According to harmonic transition-state theory on RPBE//rev-vdW-DF2, the Langmuir–Hinshelwood step cyclo[CCH(O)CHCHCH](a) + O(a) → cyclo[CCCH(O)CHCH](a) + OH(a) over Ru(10-15) has a log10(kf/s⁻¹) at 200 °C, per site at unit coverages of -4.1, a log10(kf/s⁻¹) at 300 °C, per site at unit coverages of -1.1, a log10(kf/s⁻¹) at 400 °C, per site at unit coverages of 1.0 and a log10 of the reverse rate constant in s⁻¹ at 300 °C, per site at unit coverages of -0.7.
At the r2SCAN+rVV10 level, an M-phase (P21/c) Hf0.5Zr0.5O2 (011) film with 8 layers of metal ions and vacuum on both sides (Hf and Zr on alternate atomic planes, top and bottom surfaces each with 1 O exchanged for 1 NH per 38 Å² cell) (remark: not checked against measurements; sensitive to the arrangement of H) shows a layer-averaged cation Bader charge (cation layer 1, numbered from the side with the higher vacuum level) of 2.57 e, a layer-averaged cation Bader charge (cation layer 2, numbered from the side with the higher vacuum level) of 2.63 e, a layer-averaged cation Bader charge (cation layer 3, numbered from the side with the higher vacuum level) of 2.66 e, a layer-averaged cation Bader charge (cation layer 4, numbered from the side with the higher vacuum level) of 2.66 e, a layer-averaged cation Bader charge (cation layer 5, numbered from the side with the higher vacuum level) of 2.66 e and a layer-averaged cation Bader charge (cation layer 6, numbered from the side with the higher vacuum level) of 2.66 e.
At the PBEsol on rescaled r2SCAN geometries (VASP) level, substitutional Se on the Si site at the (111) intrinsic stacking fault in silicon [Fd-3m] (0 charge state, referenced to the corresponding site in the bulk) (remark: not checked against measurements) shows a site energy at 0.4 Å from the fault center (hexagonal stacking) of -0.163 eV and a site energy at 2.8 Å from the fault center (hexagonal stacking) of 0.075 eV.
According to rev-vdW-DF2, nickel cluster (n = 3) on a monolayer MoS2 support (unreacted with the surface) (remark: the same calculation in r2SCAN+rVV10 missed its lab check) has an energy of the heaped or upright form less the flat-lying form of 1.27 eV.
According to r2SCAN+rVV10, tetragonal (P42/nmc) ZrO2 doped with 6.25 at.% Ge (cation basis) (Zr30Ge2O64 SQS supercell, one configuration, matched to the polar phase's (111) plane at +2% biaxial strain, own lowest-energy orientation) (remark: not checked against measurements; the tetragonal cell is distorted, and is tetragonal only on average) has a mean electronic dielectric constant of 4.98.
At the RPA+rSE@PBEsol//r2SCAN+rVV10 level, MoO2Cl2 adsorbed on fluorinated monoclinic HfO2(001), with 7.6 bridging F per nm² (coverage 0.95 per nm², intact) (remark: not checked against measurements; partly dissociated, with a bond stretched by over 18%; one of several forms of this termination; the surface is metastable, as it has a lower form) shows an adsorbate binding energy Eb (more negative = stronger binding) of -2.37 eV.
According to r2SCAN with a full core hole, an O atom (neighbours Ga at 1.87 Å (which has 4 O), In at 2.02 Å (4 O), Zn at 2.17 Å (4 O); 1.84 Å from the defect) at an O vacancy (charge +2; the missing O was bonded to 1 In, 2 Ga and 1 Zn; nearest metals Ga at 1.9 Å, Ga at 2.0 Å, Zn at 2.1 Å, In at 2.5 Å and Zn at 3.7 Å) in amorphous InGaZnO4 of low density (5.24 g/cm³) (1 eV broadening, energy scale calibrated to ZnO's measured peak) (remark: not checked against measurements; a learned potential made the glass; includes a lasting rearrangement of the glass) has a X-ray absorption cross-section σ at O K-edge peak 1 of 3 of 0.93 Mb, an O K-edge XANES peak height (absolute cross section, 2nd of 3 peaks) of 0.69 Mb and an O K-edge NEXAFS cross section at the 3rd of 3 maxima of 0.39 Mb.
According to r2SCAN ΔSCF on r2SCAN+rVV10 geometries, a surface O atom (bonded to H and Si, and to Mo of the adsorbate; level with the adsorbate-free surface's top heavy atom) beside the adsorbed product of the step O-MoCl2(OH)2* + H2O → O-MoCl(OH)3* + HCl (earlier: MoCl5 binds at O-H and loses Cl as HCl, then H2O replaces the grafted group's Cl with OH, releasing HCl (twice)) on (101)-oriented α-cristobalite SiO2 with a single-silanol surface concentration of 4.9 × 10¹⁴ cm⁻² (adsorbed at an areal density of 0.61/nm²) (remark: its lab check passed, but had no case like this; the product may have lower forms) has a BE(O 1s) relative to E_vac of the surface prior to adsorption (single-line experimental calibration) of 539.01 eV, an O 1s chemical shift referenced to the substrate's own O 1s line of 1.03 eV, a ΔBE_initial(O 1s) vs. substrate peak of 0.81 eV and a ΔBE_final(O 1s) vs. substrate peak of 0.22 eV.